Compound, Symmetry, expt., Method, net magnetic moment μ [μ_B/atom]
La6P5 (lanthanum phosphide), "C2/m, no. 12", -, r2SCAN+rVV10, 0.1
FeTc2F8, P-1, -, r2SCAN+U, 0.0
Fe6IrGe (iron iridium germanide), "R-3m, no. 166", -, r²SCAN, 2.2
Sr2Ru3O8 (strontium ruthenium oxide), "C2/m, no. 12", -, r²SCAN, 0.0
Hf-Ti-Sn compound HfTi2Sn, "Cmcm, no. 63", -, r²SCAN, 0.0
CuMnSe2, P-42m, -, r²SCAN, 1.0
inverse spinel NiMn2O4, "Imma, no. 74", "NiMn2O4 (phase not stated): saturation moment per atom = 0.05 μB (4.2 K, cation distribution parameter y = 0.74)", r2SCAN+U, 0.9
Cu2ZnIrO6 (copper zinc iridium oxide), "P1, no. 1", -, r2SCAN+U, 0.0
SrCrN2, Cmce, -, r²SCAN, 0.0
Ti-Co-Ag compound Ti2Co2Ag, "P4/mbm, no. 127", -, r²SCAN, 0.0
LiMnVF6, P321, -, r2SCAN+U, 0.3
NaPuO(PO4), "C2/c, no. 15", -, r²SCAN, 0.5
MnPtPuO6 (manganese platinum plutonium oxide), "C2/c, no. 15", -, r2SCAN+U, 0.8
Tl2FeTiO6, R3, -, r2SCAN+U, 0.0
Mn3(PO4)2, "P-1, no. 2", -, r2SCAN+U, 0.0
Ti-Mn-Al compound TiMnAl6, "P4/mmm, no. 123", -, r²SCAN, 0.0